Calculations on reacted H2O2 (split into 2 × OH (on Al and Ru)) on clean (110)-oriented RuAl surface (coverage 1.00 per nm²) with r2SCAN on r2SCAN+rVV10 geometries (remark: other products may be lower) yield an adsorbate-modified work function of 3.95 eV.

With r2SCAN on r2SCAN+rVV10 geometries, we obtain for intact adsorbed N2 on clean NiSi(010) (Pnma setting, b the shortest axis) (coverage 0.89 per nm²) (remark: the thin slab distorts; the surface is metastable, as it has a lower form) an adsorbate-modified work function of 4.70 eV.

Calculations on adsorbed atomic N on clean (110) surface of molybdenum (coverage 0.89 per nm²) with r2SCAN on r2SCAN+rVV10 geometries yield an adsorbate-modified work function of 4.69 eV.

With r2SCAN on r2SCAN+rVV10 geometries, we obtain for reacted InMe3 (split into C2H6In (on Al and Ni) and CH3 (on Al and Ni)) on clean (110)-oriented NiAl surface (coverage 1.08 per nm²) (remark: other products may be lower) an adsorbate-modified work function of 4.38 eV.

With r2SCAN on r2SCAN+rVV10 geometries, we obtain for intact adsorbed N2 on Ir(111)-(2×2) with 0.25 ML of O in fcc sites (coverage 0.98 per nm²) an adsorbate-modified work function of 5.71 eV.

With r2SCAN on r2SCAN+rVV10 geometries, we obtain for adsorbed atomic F on clean (100)-oriented TiN surface (coverage 0.86 per nm²) an adsorbate-modified work function of 3.25 eV.

Calculations on reacted SiH2(NHtBu)2 (split into C8H21N2Si (on Co and Si) and H (on Co and Si)) on bare CoSi2(111), ending in a Si-Co-Si trilayer (coverage 0.91 per nm²) with r2SCAN on r2SCAN+rVV10 geometries (remark: other products may be lower) yield an adsorbate-modified work function of 3.94 eV.

With r2SCAN on r2SCAN+rVV10 geometries, we obtain for intact adsorbed NH2 on bare Rh(111) (coverage 1.01 per nm²) an adsorbate-modified work function of 4.69 eV.

With r2SCAN on r2SCAN+rVV10 geometries, we obtain for intact adsorbed MeCHO on Ru(0001) surface with a 1/4 ML p(2×2) oxygen adlayer in hcp hollow sites (coverage 0.99 per nm²) an adsorbate-modified work function of 3.99 eV.

Calculations on intact adsorbed PhSH on clean (111) surface of copper (coverage 1.14 per nm²) with r2SCAN on r2SCAN+rVV10 geometries yield an adsorbate-modified work function of 3.83 eV.